Computed values

rutile MgF$_2$ (#136), La$_\text{Mg}$ center by HSE06 hybrid DFT (remark: this charge state isn't settled) => La–F nearest-neighbour bond length for charge +1 2.25 angstrom, lanthanum displacement from the lattice site in the +1 charge state 0.30 angstrom, La–F nearest-neighbour bond length for charge 0 2.27 angstrom, lanthanum displacement from the lattice site in the 0 charge state 0.02 angstrom
TiSi2 (Fddd), H trapped at a vacancy of Ti, H next to 2 Si and 1 Ti, including the vacancy's formation, H taken from H2 gas, removed Ti referred to the pure element by PBEsol on rescaled r2SCAN geometries (remark: not checked against measurements) => E$_{sol}$ (no ZPE) 4.26 eV, heat of solution with the ZPE correction calculated in r2SCAN 4.30 eV
chlorinated monoclinic HfO$_2$(-111) surface at a Cl coverage of 9.2 nm⁻², reaction HfI* + 3 Cl* → Hf vacancy + HfCl3I(g) at a top Hf atom (originally bonded to 4 O and 3 Cl), A = 1.31 nm² per surface cell by RPBE//r2SCAN+rVV10 (remark: not checked against measurements; includes the strain of a crowded layer; may include a rearrangement of the surface) => etch product desorption energy -0.67 eV
the gas-phase reaction Mo(iPr)Cl5 → MoCl5 + iPr by PBE0-D3(BJ) => Mo-C bond length to the leaving ligand in the reactant 2.267 angstrom, Σ(Wiberg-Mayer bond orders) to the leaving ligand 0.70, k$_{rel}$ (relaxed force constant) of the bond undergoing dissociation 92 N/m, QTAIM charge of the leaving ligand in the reactant 0.16 e, electronic bond dissociation energy without fragment relaxation 172 kJ mol⁻¹
β-Si3N4 (P63/m), Pt on Si's site, net spin 1 μB at charge -3 and 0 μB at charge -4 by HISS (remark: an unsure charge correction; such barriers missed their lab check, and real ones can be far lower) => ΔE$_b$ for electron capture, q = -3 (classical, from potential energy curves along the configuration coordinate) 0.06 eV, activation barrier for capture of an electron at charge -3, Marcus model 0.02 eV
gas-phase dissociative electron attachment e⁻ + GeHMe → GeMe + H⁻ by r2SCAN-D4//ωB97X-D3(BJ) (remark: not checked against measurements) => thermochemical onset at 0 K 2.14 eV
aqueous cleavage of the Si-H bond of Si(OSiH3)(SiH3)(OH)-H (a cluster model of silicon with oxygen) by HF2⁻, associative pathway, 3 additional explicit waters, etchant concentration 1 mol/L by B3LYP-D4/C-PCM (remark: this method missed its lab check) => G(top) − G(bottom) at 25 °C for the two points that set the ωB97M-V barrier 66.3 kJ mol⁻¹
gas-phase reaction Ta(NtBu)(NH2)3 → Ta(NtBu)(NH2)2 + NH2 by PBE0-D3(BJ) => Ta-N bond length to the leaving ligand in the reactant 1.991 angstrom, Σ(Wiberg-Mayer bond orders) to the leaving ligand 0.99, k$_{rel}$ (relaxed force constant) of the bond undergoing dissociation 342 N/m, QTAIM charge of the leaving ligand in the reactant -0.58 e, electronic bond dissociation energy without fragment relaxation 457 kJ mol⁻¹
wurtzite GaN, Si$_\text{N}$ center, N↑ − N↓ equivalent to 1 μB at q = +2 and 2 μB at q = +1, higher-lying local minimum at q = +1 by r2SCAN meta-GGA (remark: it has rearranged away from the named sites; one charge is never the lowest (negative U); the same atoms are lower as another defect; a lower electronic state was found; such energies were too low in their lab check) => vertical photoionization energy for electron emission from charge state +1 1.19 eV, classical (Franck-Condon) emission energy for radiative hole capture at charge +1 1.17 eV
bare cubic TaN(100), distorted, Mo(CO)6 adsorbed, surface cell area 1.54 nm², p = 10 Pa by transition-state theory on optB88-vdW//r2SCAN+rVV10 (remark: not checked against measurements; a structure isn't fully relaxed; its electronic state is in doubt; the ideal slab's distortion is peculiar to this cell) => log10 of the equilibrium fractional coverage of the molecular (non-dissociated) precursor state at 250 °C, ignoring its reactions 0.0
first transition state for B-O bond cleavage by HF with H$_3$O⁺ in the B$_2$O$_3$ cluster model B(OH)$_2$-OB(OH)$_2$ in water, 3 further explicit waters, etchant at 1 mol/L, its parts already together, associative path; at this point: B-F forms and 3 H transfers by B3LYP-D4/C-PCM => distance between the central B and the leaving O 1.396 angstrom, magnitude of the unstable-mode frequency 398 cm^-1, incipient B–F bond length 1.909 angstrom, angle between the forming bond and the leaving-group bond 99 deg
α-quartz SiO$_2$ (#154), Na$_\text{i}$ center, N↑ − N↓ equivalent to 1 μB at q = 0 and 0 μB at q = -1, higher-lying local minimum at q = 0 by r2SCAN meta-GGA (remark: one charge is never the lowest (negative U); the carrier moves to other atoms on the way, and a lower barrier may exist; one vibration describes it poorly; such barriers missed their lab check, and real ones can be far lower) => hole capture barrier E$_b$ (classical, CCD, initial charge state q = -1) 1.72 eV, non-radiative hole-capture barrier by Marcus theory, starting from charge state -1 0.50 eV